Simulation summary

Compound	Symmetry	Case	Functional	Remark	Result
bare (110) face of tungsten	-	HfCl4 adsorbed on a full inhibitor layer of 1,3-dimethylimidazol-2-ylidene (bound by IMe → C5H7N2* + ½ H2; 3.4 per nm²), A = 1.48 nm² per cell	r2SCAN+rVV10	-	minimum Hf(molecule)–C(inhibitor) distance 2.53 Å; z-position of the precursor Hf relative to the top heavy atom of the undisturbed layer 1.1 Å; Bader charge of the adsorbate -0.23 e
c-BN	-	Mo_B center, defect density 1e20 cm-3, +1 charge state, 2 unpaired spins, electron-phonon scattering not included	HSE06 (partly with r2SCAN force constants) + T-matrix and Boltzmann transport	the same calculation in r2SCAN missed its lab check on dopants that give free carriers; the defect's scattering is probably a little low; leaves out scattering by the defect's spin or reorientation; from a small supercell, whose images affect the defect strongly	lattice thermal conductivity at 300 K with a boundary scattering length of 20 nm 57.9 W/m·K; lattice thermal conductivity at 300 K with a boundary scattering length of 100 nm 143 W/m·K; lattice thermal conductivity at 300 K with a boundary scattering length of 1000 nm 243 W/m·K
wurtzite BeO	P63mc	B on O's site	HSE06 hybrid DFT	-	free-to-bound emission linewidth at 300 K (hole capture in charge state -1) 0.94 eV
[Ga(H2O)6]³⁺(aq) + C4H5NO4²⁻(aq) ⇌ [Ga(C4H5NO4)(H2O)3]⁺(aq) + 3 H2O	-	ligand, in any protonation state: iminodiacetate	PBE0-D3(BJ)/SMD//B3LYP-D4 with no outer waters	the same calculation in ωB97M-V/SMD missed its lab check; the method's mean absolute error on like measurements is 8.8 log units	log K for binding at 25 °C 35.0